Calculated properties

Task: estimate the vdW-DF-C09 result for Pt₈Al (I4/mmm).
Answer: formation energy -0.33 eV per atom

Q: What does WC give for Hf₅AgIn₄ (P4/mmm) (remark: doubtful: it includes the strain energy of another functional's geometry)?
A: The formation energy is -0.20 eV per atom.